* β-Si₃N₄(0001) surface with 6.0 NH₂ and 6.0 NH groups per nm², Cl atom (in AlCl2H5HfN3; bonded to Al) of the adsorbed product of the step Hf-N-H* + AlCl3 → Hf-N-AlCl2* + HCl (earlier: HfCl4 binds at N-H and loses Cl as HCl, then NH3 replaces the grafted group's Cl with NH2, releasing HCl (three times)), adsorption density 0.67 nm⁻²: PBEsol ΔSCF on r2SCAN+rVV10 geometries (remark: its lab check passed, but had no case like this; the product may have lower forms) binding energy Eb of the chlorine 2p3/2 level with respect to the vacuum level of the surface without adsorbates (calibrated to one measured line) 202.60 eV
* bare RuAl(110), Cl atom (in ClSi; bonded to Si) of reacted SiH2Cl2 (split into ClSi (on Ru), 2 × H (on Ru) and Cl (on Al and Ru)), coverage 1.00 per nm²: r2SCAN ΔSCF on r2SCAN+rVV10 geometries (remark: its lab check passed, but had no case like this; other products may be lower) binding energy Eb of the chlorine 2p3/2 level with respect to the Fermi energy after calibration to one experimental line 199.16 eV